| crystal | system | theory | remark | Cl 2p3/2 binding energy (referenced to the vacuum level of the adsorbate-free surface, calibrated to one measured line) [eV] |
|---|---|---|---|---|
| clean (10-10)-oriented AlN surface | Cl atom (in Cl3Ti; bonded to Ti, and to Al of the surface; Cl-Ti 2.55 Å, Cl-surface Al 2.26 Å) of the adsorbed product of the step TiCl4 → TiCl3* + Cl*, 1.08 nm⁻² coverage | r2SCAN ΔSCF on r2SCAN+rVV10 geometries | its lab check passed, but had no case like this; the product may have lower forms | 204.13 |
| bare (10-10) β-Si3N4 | Cl atom (bonded to Si of the surface) of reacted SiH2Cl2 (split into ClH2Si (on N) and Cl (on Si)), 0.76 nm⁻² coverage | r2SCAN ΔSCF on r2SCAN+rVV10 geometries | its lab check passed, but had no case like this; other products may be lower | 205.38 |
| Ge(100)-(2×1), with one SH and one H on each dimer, and every SH on the same side of the row | Cl atom (in Cl3Hf; bonded to Hf; Cl-Hf 2.30 Å) of the adsorbed product of the step S-H* + HfCl4 → S-HfCl3* + HCl, coverage 0.78 per nm² | r2SCAN ΔSCF on r2SCAN+rVV10 geometries | its lab check passed, but had no case like this; the product may have lower forms | 204.35 |
| HfO2 (amorphous, 6.7 surface OH per nm²) | Cl atom (bonded to Nb; Cl-Nb 2.31 Å) of intact adsorbed NbCl5, 0.84 nm⁻² coverage | r2SCAN ΔSCF on r2SCAN+rVV10 geometries | its lab check passed, but had no case like this; one small patch, and a learned potential made the glass; a bond of the surface opens | 203.60 |